Calculated properties

We ran rev-vdW-DF2//r²SCAN+rVV10 on the reaction [C5H6O2]H* + CoCp2 → [C5H6O2]Co(C5H5)* + CpH (CoCp2 = bis(cyclopentadienyl)cobalt) at a full inhibitor layer of acetylacetone (enol) (bound by Hacac → C5H7O2* + ½ H2; 2.5 per nm²), less one molecule per cell, on pristine Ru(0001) (cell footprint 1.57 nm²) (remark: not checked against measurements; a structure isn't fully relaxed; from a constrained structure, not a true saddle) and found that its transition-state energy (relative to the separated reactants) is 1.78 eV and its activation barrier (from the adsorbed state) is 2.88 eV. We ran rev-vdW-DF2//r²SCAN+rVV10 on the reaction MoCl5 → MoCl4* + Cl* at a full inhibitor layer of benzoic acid (bound by PhCOOH → C7H5O2* + ½ H2; 2.0 per nm²), less one molecule per cell, on pristine W(110) (cell footprint 1.48 nm²) (remark: not checked against measurements; from a constrained structure, not a true saddle) and found that its transition-state energy (relative to the separated reactants) is -6.42 eV and its shift of the transition-state energy by the inhibitor (inhibited less uninhibited surface, each at its best site) is -0.28 eV. We ran HSE06-D3(BJ)//r²SCAN+rVV10 on the reaction O-[C4H12NSi]* + HfCl4 → O-HfCl3* + [C4H12NSi]Cl at a full inhibitor layer of bis(dimethylamino)dimethylsilane (bound by SiMe2(NMe2)2 + H* → SiC4H12N* + C2H7N; 2.0 per nm²), less one molecule per cell, on native oxide of molybdenum, modeled as amorphous MoO3 with 4.1 OH per nm² (cell footprint 1.46 nm²) (remark: not checked against measurements; a surface atom is drawn up, over an unknown barrier; from a constrained structure, not a true saddle; one patch of a glass that a learned potential made; the reference layer relaxed to a lower form) and found that its transition-state energy (relative to the separated reactants) is 0.64 eV and its activation barrier (from the adsorbed state) is 1.81 eV. When the reaction RuCpEt(CO)2 → Ru(C5H5)(CO)2* + Et* (RuCpEt(CO)2 = dicarbonyl(cyclopentadienyl)(ethyl)ruthenium) at a full inhibitor layer of butanethiol (bound by BuSH → C4H9S* + ½ H2; 5.6 per nm²), less one molecule per cell, on bare TiN(100) (1.78 nm² cell) is calculated with r²SCAN+rVV10 (remark: not checked against measurements; from a constrained structure, not a true saddle; the inhibitors move aside, over an unknown barrier; the reference layer relaxed to a lower form), the transition-state energy (relative to the separated reactants) is 3.40 eV and the shift of the transition-state energy by the inhibitor (inhibited less uninhibited surface, each at its best site) is 3.73 eV. We ran r²SCAN+rVV10 on the reaction O-H* + Ru(tmm)(CO)3 → O-Ru(CO)3(tmm·H)* (Ru(tmm)(CO)3 = tricarbonyl(trimethylenemethane)ruthenium) at a full inhibitor layer of benzoic acid (bound by PhCOOH + OH* → C7H5O2* + H2O; 3.4 per nm²) on OH-terminated amorphous SiO2 (4.1 OH nm⁻²) (cell footprint 1.45 nm²) (remark: not checked against measurements; from a constrained structure, not a true saddle; one patch of a glass that a learned potential made; other bonds change too; the slab has a lower form) and found that its transition-state energy (relative to the separated reactants) is 2.50 eV, its activation barrier (from the adsorbed state) is 3.10 eV and its shift of the transition-state energy by the inhibitor (inhibited less uninhibited surface, each at its best site) is 2.33 eV. When the reaction Ru(dmpd)* + H2 → RuH(dmpd)* + H* (with that H on an atom that held the fragment) on Cu2O(100) with 5.6 bridging OH per nm² (a model of copper's native oxide), carrying the product of O-H* + Ru(dmpd)2 → O-Ru(dmpd)* + Hdmpd (1.43 nm² cell) is calculated with optB88-vdW//r²SCAN+rVV10 (remark: not checked against measurements; a higher saddle may lie on the way; an unconfirmed saddle; the precursor's own reaction is doubtful; the reference surface relaxed to a lower form), the transition-state energy (relative to the separated reactants) is 0.79 eV. We ran HSE06-D3(BJ)//r²SCAN+rVV10 on the reaction O-H* + Hf(NMe2)4 → O-Hf(NMe2)3* + HNMe2 (Hf(NMe2)4 = tetrakis(dimethylamido)hafnium) at a full inhibitor layer of butylphosphonic acid (bound by BuPO3H2 + OH* → PC4H10O3* + H2O; 1.4 per nm²), less one molecule per cell, on amorphous WO3 with 4.1 OH per nm² (a model of tungsten's native oxide) (1.46 nm² cell) (remark: not checked against measurements; from a constrained structure, not a true saddle; its electronic state is in doubt; may be too low, as electrons probably enter the slab's coarsely sampled conduction band; one patch of a glass that a learned potential made; the true top may be higher) and found that its transition-state energy (relative to the separated reactants) is -0.51 eV and its shift of the transition-state energy by the inhibitor (inhibited less uninhibited surface, each at its best site) is 0.74 eV. When the reaction N-H* + MoCl5 → N-MoCl4* + HCl at a full inhibitor layer of phenol (bound by phenol → C6H5O* + H*; 1.7 per nm²) on amorphous Si3N4 film surface with NH2 and NH site densities of 4.3 and 4.3 nm⁻², respectively (cell footprint 1.16 nm²) is calculated with optB88-vdW//r²SCAN+rVV10 (remark: not checked against measurements; its edge-sharing tetrahedra may be unusually reactive; one patch of a glass that a learned potential made; the slab has a lower form), the transition-state energy (relative to the separated reactants) is -0.68 eV, the activation barrier (from the adsorbed state) is 1.01 eV, the shift of the transition-state energy by the inhibitor (inhibited less uninhibited surface, each at its best site) is 0.34 eV, the reaction energy (from the separated reactants to the adsorbed products) is -1.15 eV and the reaction energy (from the separated reactants to the separated products) is -0.64 eV. When the reaction Hf(NMe2)4 → C8H23HfN4* + H* (by C-H scission, on the surface's metal atoms; Hf(NMe2)4 = tetrakis(dimethylamido)hafnium) at a full inhibitor layer of butanethiol (bound by BuSH → C4H9S* + ½ H2; 5.0 per nm²), less one molecule per cell, on 0.50 ML O/Mo(110) in the (2×1) phase (3-fold hollow sites) (cell footprint 1.82 nm²) is calculated with optB88-vdW//r²SCAN+rVV10 (remark: not checked against measurements; an unconfirmed saddle; the inhibitors move aside, over an unknown barrier; the reference layer relaxed to a lower form), the transition-state energy (relative to the separated reactants) is 0.60 eV, the activation barrier (from the adsorbed state) is 1.54 eV and the shift of the transition-state energy by the inhibitor (inhibited less uninhibited surface, each at its best site) is 2.83 eV. When the reaction [C4H9S]* + Ru(C6H6)(chd) → [C4H9S]Ru(C6H6)* + chd (Ru(C6H6)(chd) = (benzene)(1,3-cyclohexadiene)ruthenium) at a full inhibitor layer of butanethiol (bound by BuSH → C4H9S* + ½ H2; 6.1 per nm²), less one molecule per cell, on pristine Cu(111) (cell footprint 1.48 nm²) is calculated with optB88-vdW//r²SCAN+rVV10 (remark: not checked against measurements; from a constrained structure, not a true saddle; its electronic state is in doubt), the transition-state energy (relative to the separated reactants) is 3.49 eV and the activation barrier (from the adsorbed state) is 4.26 eV. When the reaction Ru(EtCp)2 → Ru(EtCp)* + EtCp* (Ru(EtCp)2 = bis(ethylcyclopentadienyl)ruthenium) at a full inhibitor layer of aniline (bound by aniline → C6H6N* + ½ H2; 3.0 per nm²) on pristine Rh(111) (cell footprint 0.99 nm²) is calculated with rev-vdW-DF2//r²SCAN+rVV10 (remark: not checked against measurements; an unconfirmed saddle; its electronic state is in doubt; r2SCAN+rVV10's magnetism here may be an artefact; the inhibitors move aside, over an unknown barrier), the transition-state energy (relative to the separated reactants) is 3.04 eV and the shift of the transition-state energy by the inhibitor (inhibited less uninhibited surface, each at its best site) is 5.13 eV. We ran rev-vdW-DF2//r²SCAN+rVV10 on the reaction [C4H9S]* + HfCpCl3 → Cl* + [C4H9S]Hf(C5H5)Cl2 (HfCpCl3 = trichloro(cyclopentadienyl)hafnium) at a full inhibitor layer of butanethiol (bound by BuSH + OH* → C4H9S* + H2O; 3.3 per nm²) on OH-terminated amorphous HfO2 (6.7 OH nm⁻²) (cell footprint 1.19 nm²) (remark: not checked against measurements; from a constrained structure, not a true saddle; one patch of a glass that a learned potential made; the constraint may raise the top; the products lie above the transition state) and found that its transition-state energy (relative to the separated reactants) is -0.01 eV. We ran rev-vdW-DF2//r²SCAN+rVV10 on the reaction Hf(NMe2)4 → Hf(NMe2)3* + NMe2* (Hf(NMe2)4 = tetrakis(dimethylamido)hafnium) at a full inhibitor layer of butylphosphonic acid (bound by BuPO3H2 → PC4H10O3* + ½ H2; 4.8 per nm²), less one molecule per cell, on pristine Pt(111) (cell footprint 1.67 nm²) (remark: not checked against measurements; a surface atom is drawn up, over an unknown barrier; from a constrained structure, not a true saddle; the reference layer relaxed to a lower form) and found that its transition-state energy (relative to the separated reactants) is 3.28 eV, its activation barrier (from the adsorbed state) is 4.47 eV and its shift of the transition-state energy by the inhibitor (inhibited less uninhibited surface, each at its best site) is 5.83 eV. When the reaction N-H* + Hf(OtBu)4 → N-Hf(OtBu)3* + tBuOH (Hf(OtBu)4 = tetrakis(tert-butoxo)hafnium) on amorphous Si2N2O substrate exposing 1.7 NH2, 3.4 OH and 3.4 NH sites per square nanometer (cell footprint 1.18 nm²) is calculated with optB88-vdW//r²SCAN+rVV10 (remark: r2SCAN+rVV10 missed its lab check on barriers; crowded by its periodic images; its edge-sharing tetrahedra may be unusually reactive; one patch of a glass that a learned potential made; the slab has a lower form), the transition-state energy (relative to the separated reactants) is -0.96 eV. We ran r²SCAN+rVV10 on the reaction O-[C3H9Si]* + WOCl4 → O-WCl4(O[C3H9Si])* at a full inhibitor layer of (dimethylamino)trimethylsilane (bound by SiMe3(NMe2) + H* → SiC3H9* + C2H7N; 2.7 per nm²) on OH-terminated amorphous Al2O3 (7.2 OH nm⁻²) (cell footprint 1.11 nm²) (remark: not checked against measurements; one patch of a glass that a learned potential made; the slab has a lower form) and found that its transition-state energy (relative to the separated reactants) is 0.81 eV, its activation barrier (from the adsorbed state) is 1.51 eV and its reaction energy (from the separated reactants to the adsorbed products) is -0.92 eV. When the reaction O-H* + MoCl5 → O-MoCl4* + HCl on hydroxylated wurtzite ZnO(0001) (5.6 bridging OH/nm²) (cell footprint 1.08 nm²) is calculated with r²SCAN+rVV10 (remark: this method missed its lab check on barriers; a higher saddle may lie on the way; the polar slab has an unscreened field; the saddle may be that of another motion), the transition-state energy (relative to the separated reactants) is -3.16 eV.